Calculated properties

r²SCAN run on LaScAg2Cd2P4 (space group P3m1, no. 156), 1 + 1 superlattice finished: heat of formation = -0.7 eV/atom
MACE-MPA-0 (machine-learned potential) run on MgY3C (space group Pm-3m, no. 221) finished: heat of formation = -0.2 eV/atom
SOGGA11 run on Pd2AgHg (space group P4/mmm, no. 123) finished: heat of formation = -0.2 eV/atom
N12 run on CrRuFeGa (space group F-43m, no. 216) finished: heat of formation = -0.2 eV/atom
OFR2 run on W2Pd4CdAu (space group R-3m, no. 166), 1 + 1 superlattice (remark: doubtful: it includes the strain energy of another functional's geometry) finished: heat of formation = 0.0 eV/atom
PBEsol run on Sc3BiS2 (space group Immm, no. 71) finished: heat of formation = -1.5 eV/atom
PBEsol run on IrCo3 (space group Imm2, no. 44) finished: heat of formation = 0.0 eV/atom
AM05 run on PtAu3 (space group R-3m, no. 166) (remark: doubtful: it includes the strain energy of another functional's geometry) finished: heat of formation = 0.0 eV/atom
r²SCAN run on ordered Mg0.25Hg0.25Cd0.5Se (space group I-4, no. 82), 1 + 1 superlattice finished: heat of formation = -0.8 eV/atom
r²SCAN run on ordered Mo0.5W0.5CrNi (space group Imm2, no. 44), 1 + 1 superlattice finished: heat of formation = 0.2 eV/atom
PET-OMat-S (machine-learned potential) run on MnAsTe2 (space group P-3m1), 3 + 3 superlattice finished: heat of formation = 0.0 eV/atom
AM05 run on V5Pd (space group P4/mmm, no. 123) finished: heat of formation = -0.1 eV/atom
r²SCAN run on ordered Mo0.5W0.5Si0.5Ge1.5 (space group Cm, no. 8), 2 + 2 superlattice finished: heat of formation = -0.1 eV/atom
MS2 run on CoCuNiSi3 (space group R3m, no. 160) (remark: doubtful: it includes the strain energy of another functional's geometry) finished: heat of formation = -0.1 eV/atom
WC run on Li2MnBr4 (space group Cmmm, no. 65) finished: heat of formation = -1.3 eV/atom
LDA run on ordered Cu2Sn0.5Ge0.5STe2 (space group Pmm2, no. 25), 1 + 1 superlattice (remark: doubtful: it includes the strain energy of another functional's geometry) finished: heat of formation = -0.2 eV/atom
r²SCAN run on MnCoFe2 (space group P4/mmm, no. 123), 1 + 1 superlattice (remark: doubtful: it includes the strain energy of another functional's geometry) finished: heat of formation = 0.1 eV/atom
LDA run on NaAgCd2In2S6 (space group Pm, no. 6), 1 + 1 superlattice (remark: doubtful: it includes the strain energy of another functional's geometry) finished: heat of formation = -0.7 eV/atom
r²SCAN-L run on Ca2Pt2Al (space group Immm, no. 71) (remark: doubtful: it includes the strain energy of another functional's geometry) finished: heat of formation = -1.0 eV/atom
r²SCAN run on PtSiGe (space group P4/nmm, no. 129), 1 + 1 superlattice finished: heat of formation = -0.4 eV/atom
SOGGA run on ordered Hf2AuAl0.5In0.5 (space group P4/mmm, no. 123), 1 + 1 superlattice finished: heat of formation = -0.4 eV/atom
rSCAN run on MgCu2SnSe4 (space group P-42m, no. 111) (remark: doubtful: it includes the strain energy of another functional's geometry) finished: heat of formation = -0.6 eV/atom
PBEsol+D3 run on Zn2Hg4TeSSe4 (space group Cm, no. 8), 2 + 2 superlattice (remark: doubtful: it includes the strain energy of another functional's geometry) finished: heat of formation = -0.2 eV/atom
r²SCAN run on InGa2AsPSb (space group Pmn2_1, no. 31), 2 + 2 superlattice finished: heat of formation = -0.3 eV/atom
HSE06 run on L12 TiRh3 (remark: doubtful: it includes the strain energy of another functional's geometry) finished: heat of formation = -0.8 eV/atom
mBEEF run on TaTiMn4B2 (space group Amm2, no. 38), 1 + 1 superlattice (remark: doubtful: it includes the strain energy of another functional's geometry) finished: heat of formation = -0.3 eV/atom
AM05 run on NaAgCdSeS (space group P3m1, no. 156), 3 + 3 superlattice finished: heat of formation = -0.6 eV/atom
PET-OMAD-S (machine-learned potential) run on La2Pt2CuAuZn4 (space group P2_1/m, no. 11), 2 + 2 superlattice (remark: doubtful: it relaxed to a cell whose proportions differ from the given one's by over 8%) finished: heat of formation = -0.6 eV/atom
PBEsol run on Zr2Mn2GaGeC2 (space group P3m1, no. 156), 2 + 2 superlattice finished: heat of formation = -0.4 eV/atom
PET-OMAD-S (machine-learned potential) run on ZnCdTaN3 (space group Cm, no. 8), 2 + 2 superlattice finished: heat of formation = -0.5 eV/atom
r²SCAN run on Y3PdZn2 (space group P4/mmm, no. 123) finished: heat of formation = -0.6 eV/atom
LDA run on CsKAgF5 (space group Pmmm, no. 47), 1 + 1 superlattice (remark: doubtful: it includes the strain energy of another functional's geometry) finished: heat of formation = -2.2 eV/atom